Within LDA, MoWTe4 (space group Pmm2) (remark: doubtful: it includes the strain energy of another functional's geometry) is found to have a formation energy referenced to the P-6m2 phases of MoTe₂ and WTe₂ of -1.221 meV per atom.